{"formula": "Si8 Ta1 W3", "sg": "Cmmm, No. 65", "case": "(010) surface plane, 3.9 Å film", "xc": "DFT-PBE", "calculated energy gap [eV]": 0.0}
{"formula": "Ge1 O3 Ti1", "case": "aluminum incorporated on the germanium sublattice in a sheet, 1 in 6", "xc": "DFT (LDA)", "total spin magnetic moment of the cell [μ_B]": 0.996, "largest single-site spin moment (m_max) [μ_B]": 0.121}
{"formula": "B2 AlRh", "sg": "Pm-3m, No. 221", "xc": "DFT-PBE", "remark": "doubtful", "average DOS within approximately ±0.4 eV of the Fermi level [states/eV per atom]": 0.306}
{"formula": "As1 Li2 P1 Zn2", "sg": "P-4m2, No. 115", "xc": "DFT (LDA)", "atomic volume [Å³/atom]": 15}